Computed values

OOH adsorbed on PF<sub>3</sub>-precovered Ru(0001) with 2.9 PF<sub>3</sub> per nm², 1.02 nm² cell; rev-vdW-DF2 (remark: an adsorbed state may be short-lived); shortest bond from adsorbate O to surface Ru: 2.11 Å; O-O bond length within the adsorbate: 1.56 Å; O-H bond length within the adsorbate: 0.98 Å